Simulation summary

## C-on-O substitutional defect near the amorphous Al2O3/amorphous InGa3Zn2O8 heterointerface, 5.9 Å deep in a-InGa3Zn2O8, measured from interface 1
HISS results
remark: one site in one model; shallow levels aren't counted; includes a wider rearrangement of the stack
stable charge across the gap of amorphous InGa3Zn2O8: 6 e